Computed values

InAu₂SbBi₂, thin (112̄0)-oriented layer, about 9 Å thick (on the ordered crystal's own axes), with Ag for the outermost In by HSE06 -> density of electronic states g(E) within roughly 0.2 eV on either side of the Fermi level 0.335 states/eV per atom
tetragonal BaTa₄O₆ (space group P4/mmm, No. 123), K substitutional on Ba (K_Ba), 1 in 4 by GAM (remark: doubtful: it includes the strain energy of another functional's geometry) -> energy of substitution 0.89 eV
orthorhombic CuPSe (space group Pnma, No. 62), (0 0 1) surface plane, 10.7 Å film by HSE06 (remark: doubtful: it includes the strain energy of another functional's geometry) -> γ_surf 1.10 J m-2
Sr2HgAsSb (space group Cmc21), (010) surface, 16.7 Å film by HSEsol -> calculated minimum direct band gap 0.689 eV
monoclinic TiSn₂S₂Se₄ (space group C2/m, No. 12), 2D sheet, 2 layers by r2SCAN+SOC -> IP 5.93 eV
rhombohedral InAsF₆ (space group R3̄, No. 148), (112̄0) surface plane, 11.4 Å film by PBEsol -> IP 7.85 eV
tetragonal Sr₂Cu₄GeAs₃ (space group P4̄m2, No. 115), neutral N at an interstitial site (Nᵢ), 30-atom cell, from the pure elements by PET-OMat-S (machine-learned potential) -> defect formation energy 0.97 eV
tetragonal ordered Mg₀.₅Zn₀.₅Sc (space group P4mm, No. 99), neutral Mg vacancy (V_Mg), 32-atom cell by HSE06 -> density of electronic states g(E) within roughly 0.4 eV on either side of the Fermi level 0.728 states/eV per atom
cubic AlN (space group F4̄3m, No. 216), Mo substitutional on Al (Mo_Al), 1 in 16 by PBEsol -> energy of substitution 5.51 eV
Ir₂Ni, thin (001)-oriented layer, about 12 Å thick ({110} on the underlying cubic axes), with Rh for the outermost Ir by HSE06 -> density of electronic states g(E) within roughly 0.2 eV on either side of the Fermi level 0.733 states/eV per atom
tetragonal MgPt₂In (space group P4/mmm, No. 123), Pb substitutional on In (Pb_In), 1 in 8 by AM05 (remark: doubtful: it includes the strain energy of another functional's geometry) -> energy of substitution 1.36 eV
tetragonal Zr₂Pt₉Sn (space group P4/mmm, No. 123), neutral Pt vacancy (V_Pt) (site 2 of 4), 24-atom cell by PBEsol -> density of electronic states g(E) within roughly 0.4 eV on either side of the Fermi level 0.242 states/eV per atom
MgTl2CoF6 (space group Fm-3m), Hg substituting for Tl, 1 in 6 by PBEsol+DMFT -> max. long-lived d moment (PM state) 2.937 μB, largest instantaneous d-electron local moment 2.947 μB
orthorhombic K₂TeIBr₃ (space group Fmm2, No. 42) by HSE06 -> Hill-averaged shear modulus GH 4.35 GPa, VRH Young's modulus 11.26 GPa, K₂TeI₄–K₂TeBr₄ mixing energy (I4/mmm endmembers as reference) 4.488 meV atom⁻¹, Poisson's ratio νH in the Hill approximation 0.293, vL (polycrystal) 2.085 km s⁻¹, isotropic aggregate VS 1.129 km s⁻¹
D022 Pd₃In, Ca substitutional on Pd (Ca_Pd) (site 2 of 2), 1 in 24 by r2SCAN -> density of electronic states g(E) within roughly 0.4 eV on either side of the Fermi level 0.383 states/eV per atom
monoclinic Y₂ZnSn (space group P2₁/m, No. 11), (0 0 1) surface plane, 7.9 Å film by r2SCAN+rVV10 -> work function Φ 2.70 eV